First-principles data

| crystal | space group | system | expt. | theory | result |
|---|---|---|---|---|---|
| AlCuRh2 | No. 225 | - | - | MACE-MPA-0 (machine-learned potential) | lowest optical phonon frequency at Γ (imaginary shown as negative) 163.7 1/cm |
| 10H-SiC | No. 156 | biaxial ε∥ = -0.5%, (10-10) plane | unstrained SiC (phase not stated): electronic permittivity = 6.7 (table mostly at 300 K), refractive index = 2.65 (powder) | r2SCAN | lowest optical phonon frequency at Γ (imaginary shown as negative) 93.98 1/cm; orientationally averaged electronic relative permittivity εr,∞ 6.591; mean long-wavelength refractive index 2.567 |
| ZnN6 | No. 5 | +2% [100] uniaxial strain | - | r2SCAN | lowest optical phonon frequency at Γ (imaginary shown as negative) 58.11 1/cm; orientationally averaged electronic relative permittivity εr,∞ 2.922; mean long-wavelength refractive index 1.710 |
| NaGeAs | No. 160 | - | - | N12 | lowest optical phonon frequency at Γ (imaginary shown as negative) 102.0 1/cm |
| Y2AsN | No. 123 | 2.5 GPa | - | r2SCAN | lowest optical phonon frequency at Γ (imaginary shown as negative) -180.0 1/cm |
| BiMgCsBr6 | No. 149 | - | - | PBEsol | lowest optical phonon frequency at Γ (imaginary shown as negative) 25.83 1/cm |
| GaMg3O | No. 221 | - | - | SevenNet-l3i5 (machine-learned potential) | lowest optical phonon frequency at Γ (imaginary shown as negative) 168.1 1/cm |
| Zn2CdMgSe2S2 | No. 5 | biaxial ε∥ = -1.5%, (001) plane | - | HSE06 | lowest optical phonon frequency at Γ (imaginary shown as negative) 68.02 1/cm |
| AuPS2 | Pm | - | - | optB86b-vdW | lowest optical phonon frequency at Γ (imaginary shown as negative) 96.35 1/cm |
| moganite (SiO2) | C2/c | +1.5% biaxial strain in the (010) plane, other dimensions held | unstrained SiO2 (amorphous): refractive index = 1.46 (infrared); unstrained SiO2 (α-quartz, P3121): electronic permittivity = 2.4 | PBEsol | lowest optical phonon frequency at Γ (imaginary shown as negative) 52.41 1/cm; orientationally averaged electronic relative permittivity εr,∞ 2.424; mean long-wavelength refractive index 1.557 |
| RbBrCl2 | No. 166 | - | - | HSE06 | lowest optical phonon frequency at Γ (imaginary shown as negative) 44.04 1/cm |
| Al2Co3V | No. 123 | -2.4% [001] uniaxial strain | - | PET-OMat-S (machine-learned potential) | lowest optical phonon frequency at Γ (imaginary shown as negative) 151.9 1/cm |